compound & case & method & remark & result \\
\hline
Y-doped tetragonal (P42/nmc) ZrO2 with Y on 6.25% of cation sites and compensating vacancies on 1.56% of O sites & +2% biaxial strain relative to the polar phase's (111) plane, lowest-energy orientation for this phase, one Zr30Y2O63 SQS cell & r2SCAN+rVV10 & the tetragonal cell is distorted, and is tetragonal only on average & Y effective coordination number 7.6; average bond length of Y 2.328 Å; Zr effective coordination number 6.4; average bond length of Zr 2.148 Å; O effective coordination number 3.3; average bond length of O 2.157 Å \\
yttrium and fluorine co-doped monoclinic Hf0.5Zr0.5O2 (P21/c) with cation-site and anion-site dopant fractions of 6.25% and 3.12% respectively & zero pressure, one Hf15Zr15Y2O62F2 SQS & r2SCAN+rVV10 & - & Y effective coordination number 6.8; average bond length of Y 2.247 Å; Hf effective coordination number 6.7; average bond length of Hf 2.129 Å; Zr effective coordination number 6.7; average bond length of Zr 2.141 Å \\
perovskite SrTiO3:Y,Al (6 Y_Sr + 6 Al_Ti per 8 f.u.) & one quasi-random cell, stress-free, space group Pm & r2SCAN+rVV10 & not checked against measurements & effective coordination number (ECoN) of Y 7.8; greatest distance of any Y atom from its ideal site 0.30 Å; average Al bond length 1.909 Å; shortest bond distance involving aluminum 1.885 Å; effective coordination number (ECoN) of Al 6; greatest distance of any Al atom from its ideal site 0.04 Å \\
(Y, Ta) co-doped monoclinic ZrO2 (P21/c) with 3.12% Y and 3.12% Ta on the cation sites & zero pressure, one Zr30YTaO64 SQS & r2SCAN+rVV10 & - & Y effective coordination number 6.8; average bond length of Y 2.254 Å; Zr effective coordination number 6.7; average bond length of Zr 2.142 Å; Ta effective coordination number 6.6; average bond length of Ta 2.046 Å \\
polar orthorhombic (Pca21) ZrO2 with Y on 6.25% of the cation sites, Ce on 3.12% of the cation sites and compensating vacancies on 1.56% of the O sites & stress-free, one quasi-random Zr29Y2CeO63 cell & r2SCAN+rVV10 & - & Y effective coordination number 6.8; average bond length of Y 2.282 Å; Zr effective coordination number 6.6; average bond length of Zr 2.144 Å; Ce effective coordination number 6.5; average bond length of Ce 2.270 Å \\
rutile TiO2 with 2 Y for Ti and 1 O vacancy in 8 formula units & lowest arrangement found, (001) film at +2% biaxial strain, space group Imm2 & r2SCAN+rVV10 & not checked against measurements & effective coordination number (ECoN) of Y 5.8; greatest distance of any Y atom from its ideal site 0.20 Å; greatest distance of any O atom from its ideal site 0.26 Å \\